DFT results

WSeTe, free-standing 2D crystal, bilayer, 180° twist, Te on top of W
functional: HSE06@PBE
calculated bandgap: 1.31 eV

ordered Cd0.5Hg0.5Se in P3m1, superlattice, 1/1 stacking
functional: HSE06
calculated bandgap: 0.31 eV